First-principles data

## trigonal Fe$_{3}$B$_{7}$O$_{13}$I boracite
r2SCAN+U results
electron DOS effective mass: 14 m0
effective density of states at the conduction band edge at 300 K: 1.4e+21 per cm³
E(next same-spin CB) − E(lowest CB): 0.00 eV
m$_{dh}$*: 29 m0
effective valence band density of states (300 K): 3.9e+21 per cm³
energy separation to the next valence band of the same spin: 0.00 eV

## C$_{16}$H$_{14}$Cl$_{2}$CuN$_{4}$S$_{2}$ (space group P2$_{1}$/c)
r2SCAN+rVV10 results
electron DOS effective mass: 12 m0
effective density of states at the conduction band edge at 300 K: 1.1e+21 per cm³
E(next same-spin CB) − E(lowest CB): 0.00 eV
spin splitting between the conduction band edges: 1.31 eV
hole effective mass: 16 m0
m$_{dh}$*: 4.8 m0

## Rb$_{3}$CaZn$_{2}$F$_{9}$ (space group P-3m1)
r²SCAN results
electron DOS effective mass: 0.52 m0
effective density of states at the conduction band edge at 300 K: 9.3e+18 per cm³
energy distance from the lowest conduction band to the next: 2.84 eV
hole effective mass: 3.6 m0
m$_{dh}$*: 14 m0
effective valence band density of states (300 K): 1.4e+21 per cm³

## Na$_{3}$Sc$_{2}$InO$_{6}$ (space group C2/m)
r²SCAN results
electron DOS effective mass: 0.49 m0
effective density of states at the conduction band edge at 300 K: 8.6e+18 per cm³
energy distance from the lowest conduction band to the next: 1.28 eV
hole effective mass: 3.8 m0
m$_{dh}$*: 4.6 m0
effective valence band density of states (300 K): 2.4e+20 per cm³

## Cs$_{4}$AtBr$_{3}$ (space group Cmmm)
r2SCAN+rVV10 results
electron DOS effective mass: 0.36 m0
effective density of states at the conduction band edge at 300 K: 5.3e+18 per cm³
energy distance from the lowest conduction band to the next: 0.50 eV
hole effective mass: 3.2 m0
m$_{dh}$*: 5.0 m0
effective valence band density of states (300 K): 2.8e+20 per cm³

## Ba$_{2}$YNpS$_{6}$ (space group P2$_{1}$/c)
r2SCAN+rVV10 results
electron DOS effective mass: 4.7 m0
effective density of states at the conduction band edge at 300 K: 2.6e+20 per cm³
E(next same-spin CB) − E(lowest CB): 0.00 eV
hole effective mass: 10 m0
m$_{dh}$*: 6.2 m0
effective valence band density of states (300 K): 3.9e+20 per cm³

## Rb$_{3}$Tm$_{2}$ScTe$_{6}$ (space group C2/m)
r2SCAN+rVV10 results
electron DOS effective mass: 1.6 m0
effective density of states at the conduction band edge at 300 K: 5.1e+19 per cm³
energy distance from the lowest conduction band to the next: 0.17 eV
hole effective mass: 0.49 m0
m$_{dh}$*: 1.0 m0
effective valence band density of states (300 K): 2.5e+19 per cm³

## Cs$_{2}$LaInBr$_{6}$ (space group P2$_{1}$/c)
r2SCAN+rVV10 results
electron DOS effective mass: 36 m0
effective density of states at the conduction band edge at 300 K: 5.4e+21 per cm³
energy distance from the lowest conduction band to the next: 0.00 eV
hole effective mass: 1.1 m0
m$_{dh}$*: 1.8 m0
effective valence band density of states (300 K): 5.9e+19 per cm³

## C$_{10}$H$_{8}$Br$_{2}$N$_{2}$Zn (space group C2/c)
r2SCAN+rVV10 results
electron DOS effective mass: 11 m0
effective density of states at the conduction band edge at 300 K: 9.5e+20 per cm³
energy distance from the lowest conduction band to the next: 0.00 eV
hole effective mass: 1.5 m0
m$_{dh}$*: 4.4 m0
effective valence band density of states (300 K): 2.3e+20 per cm³

## chalcopyrite magnesium silicon nitride (space group I-42d)
r²SCAN results
electron DOS effective mass: 0.42 m0
effective density of states at the conduction band edge at 300 K: 6.9e+18 per cm³
energy distance from the lowest conduction band to the next: 0.85 eV
hole effective mass: 1.8 m0
m$_{dh}$*: 4.4 m0
effective valence band density of states (300 K): 2.3e+20 per cm³

## C$_{24}$H$_{31}$KN$_{4}$O$_{16}$ (space group P-1)
r2SCAN+rVV10 results
electron DOS effective mass: 12 m0
effective density of states at the conduction band edge at 300 K: 1e+21 per cm³
energy distance from the lowest conduction band to the next: 0.00 eV
hole effective mass: 4.0 m0
m$_{dh}$*: 4.0 m0
effective valence band density of states (300 K): 2e+20 per cm³

## HgZn2S3 (space group Fdd2)
r²SCAN results
electron DOS effective mass: 0.16 m0
effective density of states at the conduction band edge at 300 K: 1.6e+18 per cm³
energy distance from the lowest conduction band to the next: 1.35 eV
hole effective mass: 0.82 m0
m$_{dh}$*: 1.6 m0
effective valence band density of states (300 K): 5.1e+19 per cm³

## KNBr (space group C2/m)
r2SCAN+rVV10 results
electron DOS effective mass: 6.4 m0
effective density of states at the conduction band edge at 300 K: 4e+20 per cm³
energy distance from the lowest conduction band to the next: 0.13 eV
hole effective mass: 2.6 m0
m$_{dh}$*: 2.8 m0
effective valence band density of states (300 K): 1.1e+20 per cm³

## Cs$_{3}$KV$_{2}$Br$_{9}$ (space group C2/m)
r2SCAN+U+rVV10 results
electron DOS effective mass: 11 m0
effective density of states at the conduction band edge at 300 K: 8.8e+20 per cm³
E(next same-spin CB) − E(lowest CB): 1.88 eV
hole effective mass: 15 m0
m$_{dh}$*: 7.4 m0
effective valence band density of states (300 K): 5.1e+20 per cm³

## dicesium lithium hexacyanochromate(III) (space group Fm-3m)
r²SCAN results
electron DOS effective mass: 3.0 m0
effective density of states at the conduction band edge at 300 K: 1.3e+20 per cm³
E(next same-spin CB) − E(lowest CB): 0.10 eV
hole effective mass: 6.1 m0
m$_{dh}$*: 5.8 m0
effective valence band density of states (300 K): 3.5e+20 per cm³

## europium hydride chloride (space group P4/nmm)
r²SCAN results
electron DOS effective mass: 0.43 m0
effective density of states at the conduction band edge at 300 K: 7e+18 per cm³
E(next same-spin CB) − E(lowest CB): 1.14 eV
spin splitting between the conduction band edges: 0.46 eV
energy separation to the next valence band of the same spin: 0.00 eV

## KNi(SO$_{4}$)F (space group Pna2$_{1}$)
r2SCAN+U results
electron DOS effective mass: 5.5 m0
effective density of states at the conduction band edge at 300 K: 3.3e+20 per cm³
E(next same-spin CB) − E(lowest CB): 0.07 eV
hole effective mass: 5.9 m0
m$_{dh}$*: 5.0 m0
effective valence band density of states (300 K): 2.8e+20 per cm³

## C$_{22}$H$_{24}$CoN$_{4}$O$_{8}$ (space group P-1)
r2SCAN+rVV10 results
electron DOS effective mass: 7.4 m0
effective density of states at the conduction band edge at 300 K: 5.1e+20 per cm³
E(next same-spin CB) − E(lowest CB): 0.73 eV
spin splitting between the conduction band edges: 0.78 eV
m$_{dh}$*: 14 m0
effective valence band density of states (300 K): 1.3e+21 per cm³

## Ba$_{5}$Cr$_{5}$O$_{14}$ (space group C2/m)
r2SCAN+U results
electron DOS effective mass: 3.2 m0
effective density of states at the conduction band edge at 300 K: 1.4e+20 per cm³
E(next same-spin CB) − E(lowest CB): 1.75 eV
spin splitting between the conduction band edges: 1.42 eV
hole effective mass: 13 m0
m$_{dh}$*: 9.6 m0

## Y$_{2}$BiNpO$_{8}$ (space group Cmmm)
r²SCAN results
electron DOS effective mass: 3.5 m0
effective density of states at the conduction band edge at 300 K: 1.6e+20 per cm³
E(next same-spin CB) − E(lowest CB): 1.16 eV
hole effective mass: 1.4 m0
m$_{dh}$*: 3.4 m0
effective valence band density of states (300 K): 1.5e+20 per cm³

## ZnFe3O(PO4)3 (space group P21/m)
r2SCAN+U results
electron DOS effective mass: 12 m0
effective density of states at the conduction band edge at 300 K: 1e+21 per cm³
E(next same-spin CB) − E(lowest CB): 0.00 eV
spin splitting between the conduction band edges: 0.42 eV
hole effective mass: 4.5 m0
m$_{dh}$*: 4.8 m0

## KAuBr$_{2}$Cl$_{2}$ (space group C2/c)
r2SCAN+rVV10 results
electron DOS effective mass: 5.7 m0
effective density of states at the conduction band edge at 300 K: 3.4e+20 per cm³
energy distance from the lowest conduction band to the next: 0.00 eV
hole effective mass: 1.4 m0
m$_{dh}$*: 6.2 m0
effective valence band density of states (300 K): 3.9e+20 per cm³

## LuCrO3 (space group Pnma)
r2SCAN+U results
electron DOS effective mass: 4.4 m0
effective density of states at the conduction band edge at 300 K: 2.3e+20 per cm³
E(next same-spin CB) − E(lowest CB): 0.00 eV
hole effective mass: 4.2 m0
m$_{dh}$*: 10 m0
effective valence band density of states (300 K): 7.9e+20 per cm³

## UCl3·6H2O (space group P2/c, monoclinic)
r2SCAN+rVV10 results
electron DOS effective mass: 0.35 m0
effective density of states at the conduction band edge at 300 K: 5.3e+18 per cm³
E(next same-spin CB) − E(lowest CB): 0.12 eV
spin splitting between the conduction band edges: 0.09 eV
m$_{dh}$*: 29 m0
effective valence band density of states (300 K): 4e+21 per cm³